Calculated properties

Rh3V13 in Amm2, No. 38 was studied in r²SCAN, where its interband ε2 (3 eV) equals 25 and its interband ε2 (5 eV) equals 10.

Within r²SCAN+rVV10, U2YK3Se6 in C2/m, No. 12 is found to have an electrons per atom (filled shells, Se 4p) of 4.8 and a band centre from the valence band top (filled shells, Se 4p) of -3.35 eV.

AlRh4Mg2Ge in P4/mmm, No. 123 was studied in r²SCAN, where its states at the Fermi level per eV per atom of its element (Rh 4d) equals 0.25, its states at the Fermi level per eV per atom of its element (Al 3p) equals 0.11, its states at the Fermi level per eV per atom of its element (Ge 4s) equals 0.021 and its states at the Fermi level per eV per atom of its element (Ge 4p) equals 0.13.

Mg4CuO5 in I4/mmm, No. 139 was studied in r²SCAN, where its magnetisation equals 0.13 T and its spin polarisation at Fermi level equals -100 %.